Compound; System; Functional; Remark; log10 A (s⁻¹), reaction from the adsorbed state, 250 °C; log10 k_fwd (k_fwd in s⁻¹, adsorbed reactant) at 250 °C
amorphous HfO2 with 6.7 OH per nm²; "reaction [C7H5O2]* + HfCl4 → Cl* + [C7H5O2]HfCl3* at a full inhibitor layer of benzoic acid (bound by PhCOOH + OH* → C7H5O2* + H2O; 5.0 per nm²), less one molecule per cell,, 1.19 nm² cell, gas at 10 Pa"; transition-state theory on r²SCAN+rVV10; "not checked against measurements; an unconfirmed saddle; one patch of a glass that a learned potential made; with estimated vibrations"; 12.1; 8.0